{"formula": "TiTaMo2Al8", "sg": "Imm2", "case": "neutral Al vacancy (next to 8 Al, 2 Mo, 1 Ta and 1 Ti), 36-atom cell, from the pure elements", "xc": "mBEEF", "remark": "doubtful: it includes the strain energy of another functional's geometry", "E_form [eV]": 1.4}
{"formula": "ZrPdSn", "sg": "P63/mmc", "case": "neutral Sn vacancy, 36-atom cell, from the pure elements", "xc": "PBEsol", "E_form [eV]": 2.4}
{"formula": "KO3Tc", "sg": "P21/m", "case": "neutral V_O defect (4-fold site), 30-atom cell, from the pure elements", "xc": "MS1", "remark": "doubtful: it includes the strain energy of another functional's geometry", "E_form [eV]": 3.2}
{"formula": "AsAuPd5", "sg": "P4/mmm", "case": "neutral V_Au defect, 28-atom cell, from the pure elements", "xc": "PBEsol", "E_form [eV]": 1.9}
{"formula": "GaLa3MnSe7", "sg": "P63", "case": "neutral V_Se defect (site 2 of 3), 24-atom cell, from the pure elements", "xc": "HSE06", "remark": "not the ground state; doubtful: it includes the strain energy of another functional's geometry", "E_form [eV]": 2.4}
{"formula": "Se10Sn3Ta2", "sg": "P-3m1", "case": "neutral Li_i defect, 45-atom cell, from the pure elements", "xc": "MS-B86bl", "remark": "doubtful: it includes the strain energy of another functional's geometry", "E_form [eV]": -1.3}
{"formula": "CaCu4In8", "sg": "C2/m", "case": "neutral V_In defect (site 1 of 4), 26-atom cell, from the pure elements", "xc": "HSE06", "remark": "doubtful: it includes the strain energy of another functional's geometry", "E_form [eV]": 0.3}
{"formula": "Pd5InGe", "sg": "P4/mmm", "case": "neutral Pd-on-In antisite, 28-atom cell, from the pure elements", "xc": "optB88-vdW", "remark": "doubtful: it includes the strain energy of another functional's geometry", "E_form [eV]": 1.6}